## 2H-silver gallium oxide, v_Ga (q = 0) defect, 32-atom cell
DFT-PBE results
total magnetic moment per cell: 2.935 μB
largest local spin magnetic moment μ_spin: 0.312 μB